First-principles data

[Hg(C2H5NO2)(OH)]+ (solvent: water), distorted T-shaped, singlet, ligand bound by 1 amine N and 1 carboxyl O, protonated at carboxyl O; ligand, in any protonation state: glycinate / ωB97M-V/SMD//B3LYP-D4 with no outer waters / Hg IAO atomic charge 1.33 e / intrinsic atomic orbital charge on the glycinate ligand 0.30 e / intrinsic atomic orbital (IAO) charge of the hydroxo ligand -0.63 e / most positive IAO partial charge among the hydrogen atoms 0.440 e